Simulation summary

substrate-free HfO2 film with a thickness of 6 cation layers, cut parallel to the (001) plane of the polar Pca21 crystal, polar axis c, in-plane lattice relaxed, with areas as cut, with 1 × (OH⁻ added on the positive face and H⁺ added on the negative face) per 26 Å² cell by r²SCAN+rVV10 (remark: not checked against measurements) → d_1,2 (cation layers numbered from the P+ surface) 2.420 Å, d_2,3 (cation layers numbered from the P+ surface) 2.514 Å, d_3,4 (cation layers numbered from the P+ surface) 2.510 Å, d_4,5 (cation layers numbered from the P+ surface) 2.535 Å, d_5,6 (cation layers numbered from the P+ surface) 2.489 Å
Magnéli phase V5O9 (P-1) by optB88-vdW//rev-vdW-DF2 (remark: not checked against measurements; open d shells are described poorly without a U) → harmonic formation enthalpy at 298 K relative to solid V and gaseous O2 at 1 bar -2.603 eV/atom